Computed values

DFT (r2SCAN) predicts that CaMgAg5 [I-4m2] has an average volume per atom of 19.8 Å³ per atom. hybrid DFT (HSE06) gives a (10-10)-oriented surface of rhombohedral HfBaS3 [R-3c, no. 167] (6.1 Å thick) an electron affinity of 3.52 eV. SCAN+rVV10 gives a (100)-oriented surface of orthorhombic MgSr2Sb2 [Cmc21, no. 36] (9.5 Å thick) an ionisation energy of 3.81 eV. Experiment gives AlAs (zincblende, F-43m) an electron affinity of 3.5 eV (298 K). TPSS predicts that a (110)-oriented surface of AlAs (16.1 Å thick) has an electron affinity of 4.34 eV. PBEsol+DMFT gives the v_Hf^{0} defect in tetragonal NbTaHf2C4 [I4/mmm, no. 139] (32-atom supercell) a max. long-lived d moment (PM state) of 0.058 μB and a maximum short-time (τ = 0) d-shell moment of 1.643 μB. SG4 gives the Sc_Ti defect (3-fold site) in rhombohedral Al2Ti3Hf2C3 [R-3m, no. 166] (substituted fraction x = 1/12) a DOS near EF (about ±0.4 eV) of 0.355 states/eV per atom. MS-PBEl predicts that the v_Mo^{0} defect (site 1 of 2) in a sheet of Mo2TaS6 (27-atom supercell) has a DOS near EF (about ±0.4 eV) of 0.460 states/eV per atom. WC gives a (10-10)-oriented surface of hexagonal AlMgCa [P-62m, no. 189] (6.8 Å thick) (remark: doubtful: it includes the strain energy of another functional's geometry) a specific surface energy of 1.03 J/m2. BEEF-vdW gives a (010)-oriented surface of orthorhombic PtSbSe [Pmn21, no. 31] (10.3 Å thick) (remark: doubtful: it includes the strain energy of another functional's geometry) a specific surface energy of 1.19 J/m2. PET-OMAD-S (machine-learned potential) predicts that triclinic Zn2Sn2PBi2Sb [P1, no. 1] has an isotropic shear modulus μ (Hill approximation) of 19.10 GPa, a Young's modulus (Voigt–Reuss–Hill average) of 50.27 GPa, an ω_max(Γ) of the simulation cell of 325.9 cm^-1, an enthalpy of mixing ΔH_mix from the C2 end members Zn2Sn2PSb3 and Zn2Sn2PBi3 of 0.804 meV atom⁻¹, a VRH Poisson's ratio of 0.316 and a longitudinal wave speed cL in a polycrystal of 3.293 km s⁻¹. DFT (PBEsol) predicts that a (100)-oriented surface of monoclinic InAuTe2 [P21, no. 4] (6.8 Å thick) has a specific surface energy of 0.09 J/m2. hybrid DFT (HSE06) gives a (001) slab of SnZr3 (ca. 10 Å thick) a calculated bandgap of 0.00 eV. DFT (PBEsol) gives monoclinic BiSrBS4 [C2/m, no. 12] an E_form of -0.93 eV atom⁻¹. DFT (r2SCAN) gives the Pd_Co defect (site 2 of 4) in rhombohedral Co8NbHf2Sc [R3m, no. 160] (substituted fraction x = 1/24) a DOS near EF (about ±0.4 eV) of 1.218 states/eV per atom. DFT (PBEsol) predicts that a (11-20)-oriented surface of trigonal Zn2Hg2S3Te [P3m1, no. 156] (8.1 Å thick) has an ionisation energy of 5.36 eV. DFT (r2SCAN) gives a (100)-oriented surface of tetragonal RhRuTaGe [I-4m2, no. 119] (8.0 Å thick) a mean nearest-neighbor separation of 2.646 Å, a slab thickness between the outermost nuclei of 6.186 Å and a shortest nearest-neighbor distance of 2.618 Å. PET-MAD-S 1.6 (machine-learned potential) gives a (110)-oriented surface of tetragonal Pt2HfMgSb2 [I-42d, no. 122] (6.7 Å thick) a specific surface energy of 1.26 J/m2. DFT (PBEsol) predicts that the Se_Si defect (site 1 of 2) in two-layer pseudowollastonite (CaSiO3) [C2/c, no. 15] (substituted fraction x = 1/6) (remark: doubtful: two programs disagree under PBEsol) has a ΔE_sub of 7.75 eV. hybrid DFT (HSE06) predicts that trigonal CoIrAcO6 [P312, no. 149] has a maximum local spin moment of 1.526 μB. DFT (r2SCAN) predicts that the Pb_Al defect in monoclinic AlWO4 [C2/m, no. 12] (substituted fraction x = 1/6) has a total spin moment per cell of 1 μB. DFT (LDA) gives trigonal Zn2HgMgTe4 [P3m1, no. 156] a calculated bandgap of 0.26 eV. DFT (LDA) predicts that a (001)-oriented surface of monoclinic NbTaN [P21/m, no. 11] (10.8 Å thick) has a DOS near EF (about ±0.2 eV) of 0.744 states/eV per atom. DFT (r2SCAN) predicts that a (100)-oriented surface of monoclinic Sn4Rh3 [C2/m, no. 12] (12.5 Å thick) has a WF of 4.28 eV. PET-MAD-S 1.6 (machine-learned potential) gives the (010) surface of Ta3Al [Cmcm] (14.2 Å film) a specific surface energy of 2.62 J/m2. DFT (PBEsol) predicts that the Ni_Al defect (next to 9 Al and 3 Mo) in rhombohedral Al5Mo [R-3c, no. 167] (substituted fraction x = 1/40) has a DOS near EF (about ±0.4 eV) of 0.242 states/eV per atom. hybrid DFT (HSE06) predicts that a neutral F interstitial in alpha-cristobalite BeF2 [P41212] (48-atom cell, Be-rich) has a defect formation enthalpy ΔHf of 7.37 eV. MS-PBEl predicts that the Mn_Co^{0} defect in trigonal CoFe4Mn [P3m1, no. 156] (54-atom supercell, referenced to the pure elements) (remark: doubtful: it includes the strain energy of another functional's geometry) has a defect formation enthalpy ΔHf of -0.26 eV. DFT (PBEsol) predicts that a (110) slab of InCuAuHf (approximately 9 Å thick, with Zn on the outermost Cu sites) has a WF of 4.40 eV. DFT (PBEsol) gives the H_i^{0} defect in tetragonal Ir2Ca2GeSi [P4mm, no. 99] (24-atom supercell) a DOS near EF (about ±0.4 eV) of 0.435 states/eV per atom. hybrid DFT (HSE06) predicts that the v_Sr^{0} defect (4-fold site) in orthorhombic GaAu2Sr5 [Fmmm, no. 69] (32-atom supercell) has a DOS near EF (about ±0.4 eV) of 0.585 states/eV per atom. DFT (r2SCAN) predicts that hexagonal AuTi3N2 [P63/mmc, no. 194] has a lattice parameter a of 3.037 Å and a cell length c of 18.16 Å. DFT (r2SCAN) predicts that Y3SeS2 [P-3m1] has a lattice parameter a of 3.961 Å and a cell length c of 9.724 Å.